DFT results

am-InGaZnO4, O atom (bonded to 1 In, 1 Ga and 1 Zn; 3.10 Å from the defect) at an O vacancy (charge 0; the missing O was bonded to 1 In and 2 Ga; nearest metals Ga at 1.9 Å, In at 2.2 Å, Ga at 3.0 Å, In at 3.0 Å and Zn at 3.5 Å) by r2SCAN meta-GGA (remark: not checked against measurements; a learned potential made the glass; includes a lasting rearrangement of the glass; with the core hole its sign may differ) → initial-state ΔBE(O 1s) vs. the O mean in the defect-free film -0.02 eV, initial-state O 1s core-level binding energy shift relative to the same atom in the defect-free structure 0.20 eV